{"formula": "a-InGaZnO4 (cooling rate 270 K/ps)", "case": "Ga atom (bonded to 4 O; 2.47 Å from the defect) at interstitial H (charge -1; as a hydroxyl; nearest metals Ga at 2.5 Å, Ga at 2.6 Å, Zn at 2.6 Å, In at 2.7 Å and Ga at 2.8 Å)", "xc": "LAK on r2SCAN geometries", "remark": "such values missed their lab check; a learned potential made the glass; it may ionize in a larger cell; metals trap two of the electrons, and in HSE06 such forms are almost never as stable as charge +1; includes a lasting rearrangement of the glass", "⁷¹Ga quadrupolar coupling constant C_Q [MHz]": -12.8}
{"formula": "amorphous In-Ga oxide (In:Ga = 1:1)", "case": "Ga atom (with a share of the trapped electrons; neighbours O at 1.86, 1.91 and 1.93 Å; nearest metal Ga at 2.43 Å; 2.97 Å from the defect) at interstitial H (charge -1; as a hydroxyl; nearest metals Ga at 2.4 Å, In at 2.6 Å, Ga at 2.9 Å, Ga at 3.0 Å and Ga at 3.1 Å)", "xc": "LAK on r2SCAN geometries", "remark": "such values missed their lab check; a learned potential made the glass; metals trap two of the electrons, and in HSE06 such forms are almost never as stable as charge +1; includes a lasting rearrangement of the glass; the sign means little, as η is near 1", "⁷¹Ga quadrupolar coupling constant C_Q [MHz]": -17.8, "η (EFG)": 0.99}
{"formula": "amorphous multicomponent oxide with In, Ga and Zn cations in a mole ratio of 2:2:1", "case": "Ga atom (bonded to 4 O at 1.81 to 1.88 Å), quenched structure 1, no defects", "xc": "HSE06 on r2SCAN geometries", "remark": "such values missed their lab check; a learned potential made the glass; the sign means little, as η is near 1", "⁷¹Ga quadrupolar coupling constant C_Q [MHz]": 9.3}
{"formula": "amorphous multicomponent oxide with In, Ga and Zn cations in a mole ratio of 1:4:1", "case": "Ga atom (bonded to 4 O at 1.82 to 1.86 Å), quenched structure 1, no defects", "xc": "HSE06 on r2SCAN geometries", "remark": "such values missed their lab check; a learned potential made the glass", "⁷¹Ga quadrupolar coupling constant C_Q [MHz]": 9.4}
{"formula": "a-Ga2O3", "case": "Ga atom (bonded to 4 O; 3.46 Å from the defect) at an O vacancy holding two H (charge 0; as two H on metals; the missing O was bonded to 3 Ga; nearest metals Ga at 1.7 Å, Ga at 1.9 Å, Ga at 2.1 Å, Ga at 2.9 Å and Ga at 3.2 Å)", "xc": "LAK on r2SCAN geometries", "remark": "such values missed their lab check; a learned potential made the glass", "⁷¹Ga quadrupolar coupling constant C_Q [MHz]": -17.3}
{"formula": "amorphous multicomponent oxide with In, Ga and Zn cations in a mole ratio of 4:2:3", "case": "Ga atom (bonded to 5 O; 3.70 Å from the defect) at interstitial H (charge -1; as H on metal; nearest metals In at 1.8 Å, In at 2.2 Å, Zn at 2.4 Å, In at 2.5 Å and In at 3.1 Å)", "xc": "DFT (r2SCAN)", "remark": "such values missed their lab check; a learned potential made the glass; usually not the lowest form at this charge", "⁷¹Ga quadrupolar coupling constant C_Q [MHz]": -20.5, "η (EFG)": 0.15}
{"formula": "In-Ga-O in the amorphous phase (In:Ga at. ratio 1:5)", "case": "Ga atom (bonded to 6 O; 3.74 Å from the defect) at interstitial H (charge -1; as H on metal; nearest metals Ga at 1.7 Å, In at 2.0 Å, Ga at 3.1 Å, Ga at 3.2 Å and Ga at 3.2 Å)", "xc": "DFT (r2SCAN)", "remark": "such values missed their lab check; a learned potential made the glass; usually not the lowest form at this charge; includes a lasting rearrangement of the glass", "⁷¹Ga quadrupolar coupling constant C_Q [MHz]": -8.1, "η (EFG)": 0.66}
{"formula": "amorphous multicomponent oxide with In, Ga and Zn cations in a mole ratio of 2:1:1", "case": "Ga atom (bonded to 4 O; 2.35 Å from the defect) at interstitial H (charge -1; as H on metal; nearest metals In at 1.8 Å, Ga at 2.4 Å, In at 2.6 Å, In at 3.2 Å and Zn at 3.4 Å)", "xc": "LAK on r2SCAN geometries", "remark": "such values missed their lab check; a learned potential made the glass; usually not the lowest form at this charge; includes a lasting rearrangement of the glass", "⁷¹Ga quadrupolar coupling constant C_Q [MHz]": -14.2}
{"formula": "amorphous In-Ga-Zn oxide (In:Ga:Zn = 1:2:1)", "case": "Ga atom (bonded to 4 O at 1.83 to 1.85 Å), defect-free, quenched sample 1", "xc": "DFT (r2SCAN)", "remark": "such values missed their lab check; a learned potential made the glass", "⁷¹Ga quadrupolar coupling constant C_Q [MHz]": 11.1, "η (EFG)": 0.74}
{"formula": "amorphous multicomponent oxide with In, Ga and Zn cations in a mole ratio of 1:1:2", "case": "Ga atom (bonded to 4 O at 1.81 to 1.86 Å), quenched structure 2, no defects", "xc": "DFT (r2SCAN)", "remark": "such values missed their lab check; a learned potential made the glass", "⁷¹Ga quadrupolar coupling constant C_Q [MHz]": 12.1, "η (EFG)": 0.89}
{"formula": "Ga-Zn-O in the amorphous phase (Ga:Zn at. ratio 2:1)", "case": "Ga atom (bonded to 4 O; 3.65 Å from the defect) at an O vacancy (charge 0; the missing O was bonded to 2 Ga and 1 Zn; nearest metals Ga at 1.5 Å, Ga at 1.7 Å, Zn at 2.2 Å, Ga at 3.2 Å and Ga at 3.3 Å)", "xc": "HSE06 on r2SCAN geometries", "remark": "such values missed their lab check; a learned potential made the glass", "⁷¹Ga quadrupolar coupling constant C_Q [MHz]": 17.6}
{"formula": "amorphous multicomponent oxide with In, Ga and Zn cations in a mole ratio of 3:1:2", "case": "Ga atom (neighbours O at 1.82, 1.87 and 1.88 Å; H at 1.56 Å; nearest metal Zn at 2.91 Å; 1.56 Å from the defect) at interstitial H (charge -1; as H on metal; nearest metals Ga at 1.6 Å, Zn at 2.1 Å, In at 3.1 Å, Zn at 3.2 Å and In at 3.3 Å)", "xc": "DFT (r2SCAN)", "remark": "such values missed their lab check; a learned potential made the glass; usually not the lowest form at this charge; includes a lasting rearrangement of the glass", "⁷¹Ga quadrupolar coupling constant C_Q [MHz]": -27.7, "η (EFG)": 0.06}